We ran r2SCAN on Ti3Ge2 [P4/mbm, no. 127] and found that its ħω_p is 2.22 eV, its rms band velocity at the Fermi level is 2.16 ×10⁵ m/s, its ρλ is 23.3 ×10⁻¹⁶ Ω m², its minimum plasma energy ħω_p is 2.09 eV, its ħω_p (max) is 2.28 eV and its ρλ along the most favorable axis is 22.5 ×10⁻¹⁶ Ω m².